Computed values

1. Ca2Sn4SeS5 (Cmmm): rev-vdW-DF2 energy of formation -1.13 eV/atom
2. AuCuZn2 (Pmmn): r2SCAN meta-GGA density 11.52 g/cm³, mean distance to the nearest neighbour 2.666 Å, lattice constant a 4.399 Å, lattice constant b 5.586 Å, lattice constant c 4.590 Å, mean distance from the Au site to its 12 nearest neighbours 2.717 Å
3. wurtzite-kesterite ZnCu2SiS4, under biaxial strain of +0.75% in the (001) plane: GGA-PBEsol theoretical smallest direct gap 1.604 eV; vs measured: unstrained ZnCu2SiS4 (wurtz-stannite, Pmn21): smallest direct gap = 3.32 eV (300 K)
4. Cu4Pt2Ba (I4/mmm, no. 139): GGA-PBEsol elastic constant C33 250.2 GPa, elastic constant C44 35.82 GPa, Poisson's ratio (Hill average) 0.344, longitudinal speed of sound in a polycrystal 4.061 km/s, transverse speed of sound in a polycrystal 1.980 km/s, elastic Debye temperature 263.8 K
5. Ag2Sc2S3Se (C2), +2% biaxial strain in the (001) plane, other dimensions held: HSE06 hybrid DFT theoretical smallest direct gap 3.123 eV
6. SrAl2Se4 (Cccm): PET-OMat-S (machine-learned potential) mean lattice thermal conductivity at 300 K 1.818 W/(m K), mean lattice thermal conductivity at 300 K with a single isotope of each element 1.848 W/(m K)
7. KRb3Fr2H6 (Cm, no. 8): GGA-PBEsol bulk modulus 12 GPa
8. Ta3Cd (Cmmm): r2SCAN meta-GGA density of states within about 0.2 eV of the Fermi level 0.921 states/eV per atom, mean Fermi velocity 3.908 10⁵ m/s, shear modulus (Hill average) 50.43 GPa, Young's modulus (Hill average) 137.1 GPa, Poisson's ratio (Hill average) 0.359, longitudinal speed of sound in a polycrystal 3.954 km/s
9. SbSO (I4/mmm, no. 139): MACE-MPA-0 (machine-learned potential) volume 17.6 Å³/atom
10. Sn3CuSr2 (Cm, no. 8): GGA-PBEsol mean distance from the Cu site to its 4 nearest neighbours 2.654 Å
11. D022 NbAl3 (I4/mmm), -0.5% uniaxial strain along [100]: PET-OMat-S (machine-learned potential) lowest optical phonon at the zone centre (negative if imaginary) 175.8 cm⁻¹
12. Ga4PAs2Sb (R3m, no. 160): HSE06 hybrid DFT theoretical band gap 0.37 eV
13. BaSrMn2Sn2Sb2 (Amm2): vdW-DF-cx density of states within about 0.4 eV of the Fermi level 0.647 states/eV per atom, spin polarisation near the Fermi level -26.32 %, largest spin moment on one atom 3.863 μB
14. Ta2TiZrSi2 (P4mm, no. 99): GGA-PBEsol lowest optical phonon at the zone centre (negative if imaginary) 129.4 cm⁻¹
15. Zn2Sc (P6/mmm, no. 191): HSEsol density of states within about 0.4 eV of the Fermi level 0.485 states/eV per atom
16. AlInN2 (P3m1, no. 156), +1.6% uniaxial strain parallel to [1-100]: HSE06 hybrid DFT theoretical band gap 2.05 eV; vs measured: Al0.5In0.5N (alloy, wurtzite, P63mc): optical gap = 2.56 eV (film, sputtered on sapphire, degenerate n-type 10^20-10^21 cm-3, Burstein-Moss shifted)